First-principles data

DD-PBE0 on HSE06 geometries predicts that a Si–B defect pair (Si_i–B_Si) in Si (charge 0, spin 1/2, about Cs symmetry, nucleus: Si with 4 Si at 2.33 to 2.36 Å, 3.25 Å from the atom with the most spin) (remark: this charge is never the stable one; the isotropic part lacks core polarization) has a ²⁹Si isotropic hyperfine coupling constant of -68.2 MHz and a ²⁹Si dipolar hyperfine coupling T (A∥ = a_iso + 2T) of -16.6 MHz.